DFT results

Fe₃GeTe₂ (FGT) (P6₃/mmc) was studied in r2SCAN+rVV10, where its ε′(633 nm) equals 3.4 and its imaginary dielectric function ε_2(633 nm) equals 18. Within r2SCAN meta-GGA, SrMg₃Ir (Pm3̄m) is found to have an ε′(633 nm) of 7.6 and an imaginary dielectric function ε_2(633 nm) of 10. SrAgP (P-6m2) was studied in r2SCAN meta-GGA, where its ε′(633 nm) equals 15 and its imaginary dielectric function ε_2(633 nm) equals 3.6. La₄N₂S (C2/m) was studied in r2SCAN meta-GGA, where its ε′(633 nm) equals 0.14 and its imaginary dielectric function ε_2(633 nm) equals 5.5. L12 lanthanum tristannide (Pm3̄m) was studied in r2SCAN meta-GGA, where its ε′(633 nm) equals -15 and its imaginary dielectric function ε_2(633 nm) equals 24. Within r2SCAN meta-GGA, B2 ScRh (Pm3̄m) is found to have an ε′(633 nm) of -6.8 and an imaginary dielectric function ε_2(633 nm) of 11. Within r2SCAN meta-GGA, Li₂Pd₃P (R3̄m) is found to have an ε′(633 nm) of 3.2 and an imaginary dielectric function ε_2(633 nm) of 12. Within r2SCAN meta-GGA, Zr₄C₂PS (P6̄m2) is found to have an ε′(633 nm) of 2.3 and an imaginary dielectric function ε_2(633 nm) of 12.